DFT results

ordered Hf0.5Zr0.5O2 [P-1], Ga at the Hf position, chemically ordered alloy
functional: r²SCAN
QTAIM charge of the Ga atom with the defect in the +1 charge state: 2.00 e